First-principles data

tetragonal CdFrP (P4/nmm, tetragonal) / r2SCAN+rVV10 / electron density of states mass 0.38 m_e / effective density of conduction states at 300 K 5.9e+18 per cm³ / distance to the next conduction band 0.07 eV / hole mass 0.60 m_e / hole density of states mass 2.3 m_e / effective density of valence states at 300 K 8.8e+19 per cm³